[DFT-r2SCAN] PbMo2O6 (P4/mmm): magnetic moment = 0.03 Bohr magnetons per atom
[r2SCAN+rVV10] K2Zn3InAs4 (Cm, monoclinic): magnetic moment = 0.00 Bohr magnetons per atom
[DFT-PBE] SmZn3 (R-3m) (remark: 4f moments left out): magnetic moment = 0.00 Bohr magnetons per atom
[DFT-r2SCAN] Eu2Rh3Ir (P6_3/mmc, hexagonal): magnetic moment = 2.18 Bohr magnetons per atom